Calculated properties

Formula & Symmetry & System & Functional & Result \\
\hline
LaMnCoP2 & I-4m2, No. 119 & on the lattice of SrMnCoP2 & r2SCAN & frequency of the lowest Γ-point optical mode (negative values denote imaginary frequencies) 104.0 1/cm \\
KNa2CuO2 & I4/mmm, No. 139 & - & r2SCAN & frequency of the lowest Γ-point optical mode (negative values denote imaginary frequencies) 89.42 1/cm; average high-frequency dielectric constant 3.258; polarization-averaged long-wavelength refractive index 1.805; optical birefringence (extraordinary minus ordinary) 0.055 \\
NaAg4Cl5 & I4/mmm, No. 139 & +0.75% uniaxial strain along [001] & HSE06 & frequency of the lowest Γ-point optical mode (negative values denote imaginary frequencies) 25.18 1/cm \\
rock-salt HfC & Fm-3m, No. 225 & +3% biaxial strain in the (111) plane, other dimensions held & SG4 & frequency of the lowest Γ-point optical mode (negative values denote imaginary frequencies) 388.6 1/cm \\
ordered In0.25Al0.75P & Pmm2, No. 25 & on the lattice of InAl3As4 & HSE06 & frequency of the lowest Γ-point optical mode (negative values denote imaginary frequencies) 91.31 1/cm \\
CdY4Se7 & Cm, No. 8 & - & PET-OMat-S (machine-learned potential) & frequency of the lowest Γ-point optical mode (negative values denote imaginary frequencies) 40.03 1/cm \\
LiCaP & P63/mmc, No. 194 & - & MACE-MPA-0 (machine-learned potential) & frequency of the lowest Γ-point optical mode (negative values denote imaginary frequencies) 63.47 1/cm \\
RhCuAl4 & P3m1, No. 156 & - & PET-OMAD-S (machine-learned potential) & frequency of the lowest Γ-point optical mode (negative values denote imaginary frequencies) 43.82 1/cm \\